{"compound": "aqueous cleavage of the Ge-Ge bond of GeH3-GeH3 (a cluster model of germanium) by HF", "system": "3 further explicit waters, etchant at 1 mol/L, direct path with no adduct", "method": "ωB97M-V/SMD//B3LYP-D4", "remark": "this method missed its lab check; a structure keeps a stray imaginary mode", "ΔG(separated reactants → product complex) at 25 °C [kJ mol⁻¹]": 24.6}
{"compound": "HF2⁻-induced splitting of SiH2F-GeH3 (SiGe model cluster) at its Si–Ge bond under aqueous conditions", "system": "3 further explicit waters, etchant at 1 mol/L, associative path", "method": "ωB97M-V/C-PCM//B3LYP-D4", "remark": "this method missed its lab check", "ΔG(separated reactants → product complex) at 25 °C [kJ mol⁻¹]": -103.1}
{"compound": "the aqueous cleavage of the Ge-O bond of GeCl3-OGeH3 (a cluster model of GeO2) by H2O2 (keeping its O-O bond)", "system": "3 further explicit waters, etchant at 1 mol/L, associative path", "method": "PBE0-D3(BJ)/SMD//B3LYP-D4", "remark": "this method missed its lab check", "ΔG(separated reactants → product complex) at 25 °C [kJ mol⁻¹]": 37.4}
{"compound": "Si–Si bond rupture in aqueous medium with HF2⁻ as the etching species (silicon represented by the cluster Si(SiH3)F2–SiH3)", "system": "3 further explicit waters, etchant at 1 mol/L, associative path", "method": "PBE0-D3(BJ)/SMD//B3LYP-D4", "remark": "this method missed its lab check", "ΔG(separated reactants → product complex) at 25 °C [kJ mol⁻¹]": -111.6}
{"compound": "Si–O bond-breaking reaction of water with SiF3-OSiH3 (a cluster mimicking SiO2) promoted by H2PO4⁻(aq)", "system": "3 further explicit waters, etchant at 1 mol/L, associative path", "method": "r2SCAN-D4/SMD//B3LYP-D4", "remark": "this method missed its lab check", "ΔG(separated reactants → product complex) at 25 °C [kJ mol⁻¹]": -2.5}
{"compound": "the aqueous cleavage of the Ti-O bond of Ti(OH)3-OSi(OH)3 (a cluster model of a silicate of Ti) by H3PO4", "system": "3 further explicit waters, etchant at 1 mol/L, a path on which the metal first binds the new group", "method": "r2SCAN-D4/SMD//B3LYP-D4", "remark": "this method missed its lab check; includes the metal's uptake of water; the metal may hold too few waters; forms with a further bridge, which can be much lower, were left out", "ΔG(separated reactants → product complex) at 25 °C [kJ mol⁻¹]": -9.5}
{"compound": "Si–Si bond scission in SiH(SiH3)2-SiH3 (Si cluster model) by aqueous F⁻ in the presence of NH4⁺", "system": "3 further explicit waters, etchant at 1 mol/L, its parts already together, associative path", "method": "ωB97M-V/C-PCM//B3LYP-D4", "remark": "this method missed its lab check", "ΔG(separated reactants → product complex) at 25 °C [kJ mol⁻¹]": -17.9}
{"compound": "aqueous cleavage of the In-O bond of [In(OH)3-OSi(OH)3]⁻ (a cluster model of a silicate of In) by H2O2 (keeping its O-O bond)", "system": "3 further explicit waters, etchant at 1 mol/L, a path on which the metal first binds the new group", "method": "r2SCAN-D4/SMD//B3LYP-D4", "remark": "this method missed its lab check; includes the metal's uptake of water; the metal may hold too few waters; forms with a further bridge, which can be much lower, were left out", "ΔG(separated reactants → product complex) at 25 °C [kJ mol⁻¹]": -3.8}
{"compound": "H3PO4-mediated Si–N bond cleavage in the Si(NH2)2(OH)-NHSiH3 cluster model of SiN_x in water", "system": "3 further explicit waters, etchant at 1 mol/L, associative path", "method": "ωB97M-V/SMD//B3LYP-D4", "remark": "this method missed its lab check", "ΔG(separated reactants → product complex) at 25 °C [kJ mol⁻¹]": -90.1}
{"compound": "the aqueous cleavage of the Hf-O bond of Hf(OH)3-OTi(OH)3 (a cluster model of doped or mixed HfO2) by F⁻", "system": "3 further explicit waters, etchant at 1 mol/L, a path on which the metal first binds the new group", "method": "ωB97M-V/C-PCM//B3LYP-D4", "remark": "this method missed its lab check; includes the metal's uptake of water; the metal may hold too few waters; forms with a further bridge, which can be much lower, were left out", "ΔG(separated reactants → product complex) at 25 °C [kJ mol⁻¹]": -84.0}
{"compound": "Si–O bond cleavage in Si(OH)F2-OSiH3 (a cluster model of SiO2) by H2O2 in aqueous solution with the reagent's O–O bond left intact", "system": "3 further explicit waters, etchant at 1 mol/L, associative path", "method": "ωB97M-V/C-PCM//B3LYP-D4", "remark": "this method missed its lab check", "ΔG(separated reactants → product complex) at 25 °C [kJ mol⁻¹]": 51.1}
{"compound": "the aqueous cleavage of the Si-O bond of Si(OPO(OH)2)(OSiH3)2-OSiH3 (a cluster model of SiO2) by HF with H3O⁺", "system": "3 further explicit waters, etchant at 1 mol/L, its parts already together, associative path", "method": "LC-ωPBE-D3(BJ)/SMD//B3LYP-D4", "remark": "this method missed its lab check", "ΔG(separated reactants → product complex) at 25 °C [kJ mol⁻¹]": -3.5}
{"compound": "the aqueous cleavage of the Al-O bond of Al(OH)2(H2O)-OAl(OH)2(H2O) (a cluster model of Al2O3) by H2O2 (keeping its O-O bond)", "system": "3 further explicit waters, etchant at 1 mol/L, a path on which the metal first binds the new group", "method": "LC-ωPBE-D3(BJ)/SMD//B3LYP-D4", "remark": "this method missed its lab check; includes the metal's uptake of water; the metal may hold too few waters; forms with a further bridge, which can be much lower, were left out", "ΔG(separated reactants → product complex) at 25 °C [kJ mol⁻¹]": 14.5}
{"compound": "the aqueous cleavage of the Si-Si bond of SiF3-SiH3 (a cluster model of silicon) by OH⁻", "system": "3 further explicit waters, etchant at 1 mol/L, associative path", "method": "DLPNO-CCSD(T)/CBS//B3LYP-D4 plus ωB97M-V/SMD solvation", "remark": "this method missed its lab check", "ΔG(separated reactants → product complex) at 25 °C [kJ mol⁻¹]": -181.4}